Computed values

At the r2SCAN+rVV10 level, the reaction N2H4(g) → N2H3* + H* (dissociative adsorption; N2H3 goes to the Al atom and H to the N atom) at two bonded surface atoms (bare Al and bare N) on bare (11-20) face of AlN (1.07 nm² surface cell) shows a TS bond length of the new N-Al bond of 2.07 Å, a TS bond length of the new H-N bond of 1.41 Å, a TS bond length of the scissile N-H bond of 1.22 Å and a saddle-point imaginary-mode frequency (lower bound) of 1209 1/cm.